According to CHGNet 0.3.0 (machine-learned potential), ScTiBiAlO$_6$ (R3, #146) (under biaxial strain of +1.6% in the (0001) plane, other dimensions fixed) has an E(ε) − E(0) of 5.447 meV atom⁻¹ and an average in-plane stress (tensile positive) of 4.459 GPa.